First-principles data

Crystal & Symmetry & System & Theory & Remark & Result \\
\hline
a-InGaZnO4 obtained at a quenching rate of 3 K ps⁻¹ & - & O atom (bonded to 2 In and 1 Ga at 1.97 to 2.10 Å), undefected host, quenched structure no. 3 & LAK on r²SCAN geometries & such values missed their lab check; a learned potential made the glass & ¹⁷O NMR quadrupolar coupling parameter C_Q 4.12 MHz \\
amorphous Ga-Zn-O with Ga:Zn = 1:5 & - & O atom (neighbours Zn at 1.88 Å (which has 2 O), Zn at 2.01 Å (3 O), Ga at 2.05 Å (5 O), Zn at 2.23 Å (4 O); 2.55 Å from the defect) at an O vacancy holding one H (charge 0; as H on metal; the missing O was bonded to 4 Zn; nearest metals Zn at 1.8 Å, Zn at 1.8 Å, Zn at 2.2 Å, Zn at 2.7 Å and Zn at 3.3 Å) & HSE06 on r²SCAN geometries & not checked against measurements; a learned potential made the glass; it may ionize in a larger cell; this form is never the stable one in HSE06 & isotropic hyperfine interaction constant of the ¹⁷O nucleus -60.7 MHz; smallest-magnitude principal value of the ¹⁷O hyperfine tensor -49.3 MHz; intermediate-magnitude ¹⁷O A-tensor principal component -49.6 MHz; ¹⁷O hyperfine principal value (largest in magnitude) -83.2 MHz \\
SiCl3F adsorbed on the Ni/Si termination of NiSi(111) & - & - & optB88-vdW//rev-vdW-DF2 & the same calculation in rev-vdW-DF2 missed its lab check & adsorption energy, with more negative values meaning stronger binding -0.50 eV; formation energy referenced to gas-phase HF, SiH4, HCl and H2 -4.26 eV \\
rhenium at the Σ9 (221)[1-10] symmetric tilt grain boundary in bcc molybdenum & - & Mo-site substitution, d = 2.7 Å from the GB plane, GB area per solute 0.89 nm² & r2SCAN meta-GGA & this method missed its lab check & ΔE_seg (bulk Mo substitutional reference, negative = exothermic segregation) -0.11 eV \\
AlH2(acac) adsorbed on Al/Ir-terminated IrAl(110) & - & acac: acetylacetonate & detailed balance with unit sticking on RPBE//rev-vdW-DF2 & the same calculation in rev-vdW-DF2 missed its lab check on binding energies; a bond is so stretched that an adsorbate may be little more than its pieces & log10 of the desorption rate constant in s⁻¹ at 200 °C -11.2; log10 of the desorption rate constant in s⁻¹ at 300 °C -6.2; log10 of the desorption rate constant in s⁻¹ at 400 °C -2.7 \\
the gas-phase dissociative electron attachment e⁻ + SiH3F → SiH3⁻ + F & - & - & ωB97M-V//ωB97X-D3(BJ) & not checked against measurements & 0 K thermochemical threshold energy 5.00 eV \\
BP & F-43m & extrinsic stacking fault on (111), spacing between periodic images d = 50 Å & r2SCAN meta-GGA & not checked against measurements; a shift away from the gap comes only from the repetition & theoretical decrease in band gap 0.008 eV; valence band maximum relative to that of the perfect crystal 0.046 eV; conduction band minimum relative to that of the pristine bulk 0.038 eV \\
heavily doped SiGe (F-43m) with 3.12% substitution of Si by P ([P] = 7.3×10²⁰ cm⁻³) & - & neutral dopants arranged periodically in an ordered alloy, fixed undoped r2SCAN cell, without spin-orbit interaction & r2SCAN meta-GGA & not checked against measurements & Fermi level position above the conduction band edge of the undoped host in the rigid-band approximation (RBA) at the same electron count 0.234 eV; D(EF) for rigid bands of the pure host at matched electron density 4.9e+21 per eV per cm³ \\
amorphous indium gallium zinc oxide with an atomic ratio of In:Ga:Zn = 5:1:3 & - & Zn atom (bonded to 4 O; 3.38 Å from the defect) at interstitial H (charge +1; as a hydroxyl; nearest metals Ga at 2.4 Å, Zn at 2.5 Å, Zn at 2.6 Å, Zn at 3.1 Å and Ga at 3.2 Å) & HSE06 on r²SCAN geometries & such values missed their lab check; a learned potential made the glass; includes a lasting rearrangement of the glass & ⁶⁷Zn quadrupole coupling constant (C_Q) 27.4 MHz \\
F-terminated Si0.5Ge0.5(100)-(2×1) surface with one F per dimer atom & - & etch step H(g) → H (on its neighbour Si), with the surface's Ge-Si parted (the first reaction of H• near the Ge-Si dimer bond of (*Si)2(*SiF)GeF), reactant-state bonds at one Si centre: r(Si–F) = 1.59 Å, r(Si–Ge) = 2.38/2.39/2.46 Å, cell area = 1.22 nm² & r²SCAN+rVV10 & not checked against measurements; its electronic state is in doubt; one random arrangement of the alloy & reaction energy relative to the separated reactants -1.33 eV \\
clean Au(111) & - & ordered monolayer of the phosphonic acid C10H6F17O3P (R-PO(OH)2 → RPO3H* + ½ H2, R = 1H,1H,2H,2H-perfluorodecyl), surface density 2.29 molecules per nm², 1 in each cell & rev-vdW-DF2 & this kind of calculation missed its lab check; such changes were mostly too negative; without the herringbone reconstruction & overlayer-induced change in work function ΔW 0.68 eV \\
Ca-doped polar orthorhombic ZrO2 (Pca2₁) with Ca on 6.25% of cation sites and charge-compensating vacancies on 3.12% of O sites & - & σ = 0, single SQS configuration, Zr30Ca2O62 & r²SCAN+rVV10 & not checked against measurements; the polar phase is strongly distorted & ⟨ε∞⟩ 4.92 \\
low quartz (SiO2) & - & aluminum substitutional on silicon complexed with an arsenic substitutional on silicon (Al_{Si}–As_{Si}), charge -1, spin 1/2, about C1 symmetry, nucleus: As with 4 O at 1.69 to 1.85 Å, part of the defect and with the most spin & DD-PBE0 on HSE06 geometries & this charge is never the stable one; the isotropic part lacks core polarization & isotropic hyperfine coupling to arsenic-75 4172 MHz; ⁷⁵As dipolar hyperfine coupling A_dip (A∥ = A_iso + 2A_dip) 105 MHz \\
Si(100)-(2×1) with two H atoms per dimer, one at each end & - & Hf atom (in C13H17HfO; bonded to O and 10 C, and to Si of the surface) of the adsorbed product of the step Si-H* + Hf(MeCp)2Me(OMe) → Si-Hf(MeCp)2(OMe)* + CH4, surface coverage 0.85 nm⁻² & PBEsol ΔSCF on r²SCAN+rVV10 geometries & not checked against measurements; the product may have lower forms; less sure for a transition metal in a compound & core-level Hf 4f7/2 binding-energy shift (relative to Hf bonded to O and 11 C in gaseous Hf(MeCp)2Me(OMe)) -0.37 eV \\
exchange equilibrium [Hf(OH)6]^2- + H2O2 <=> [Hf(O2)(OH)4(H2O)]^2- + H2O in aqueous medium & - & ligand, in any protonation state: peroxide & PBE0-D3(BJ)/SMD//B3LYP-D4 with no outer waters & not checked against measurements, and ωB97M-V/SMD's mean absolute error on binding constants is 8.1 log units & common logarithm of the reaction equilibrium constant at 25 °C 3.0 \\
gaseous In(OEt) & - & name: ethoxoindium & ωB97M-V without VV10//ωB97X-D3(BJ) & not checked against measurements & average static electronic dipole polarizability 11.0 Å3 \\